Calculated properties

formula & symmetry & method & incompressibility [GPa] \\
\hline
Os$_{6}$Ca$_{4}$O$_{19}$ & I23 & r²SCAN & 136 \\
La$_{2}$O$_{5}$C & Ama2 & r²SCAN & 115 \\
Pt$_{3}$Pd$_{2}$ & I4/mmm & r²SCAN & 231 \\
GaIrLi$_{2}$ & F$\bar{4}$3m & r²SCAN & 105 \\
PdVTi$_{2}$ & Fm$\bar{3}$m & r²SCAN & 137 \\
TiNi15Al4 & P4/mmm & r²SCAN & 205 \\
Mo$_{3}$Si$_{4}$ & I4/mmm & r²SCAN & 228 \\
ScZr2N3 & Immm & r²SCAN & 248 \\